## transition state for H diffusion into Rh(100), the weakest-bound atom of a 10.4 H atoms/nm² adlayer (6 per cell), others kept on the surface, between its most stable site within 2.15 Å below the surface and that 2.15–4.3 Å deep
rev-vdW-DF2 results
remark: the saddle leads to a state with another adatom moved
vibrational frequency of H in the fixed host (lower of two modes across the path): 1531 cm⁻¹
vibrational frequency of H in the fixed host (higher of two modes across the path): 1591 cm⁻¹

## added hydrogen atom in amorphous Ru70Ta30, in one cell, at the most stable site, with nearby atoms Ru 1.84, Ru 1.85, Ru 2.02, Ta 2.31, Ta 2.48 Å away
r2SCAN meta-GGA results
remark: a learned potential made the glass
vibrational frequency of H in the fixed host (lowest of three modes): 565 cm⁻¹
vibrational frequency of H in the fixed host (middle of three modes): 844 cm⁻¹
vibrational frequency of H in the fixed host (highest of three modes): 1081 cm⁻¹

## subsurface interstitial H under the Al-terminated NiAl(100) surface, the most weakly bound atom of an adsorbed layer of 10.6 H atoms/nm² (7 per cell), with the others left on the surface, most stable site up to 2.15 Å deep
rev-vdW-DF2 results
vibrational frequency of H in the fixed host (lowest of three modes): 1003 cm⁻¹
vibrational frequency of H in the fixed host (middle of three modes): 1149 cm⁻¹
vibrational frequency of H in the fixed host (highest of three modes): 1305 cm⁻¹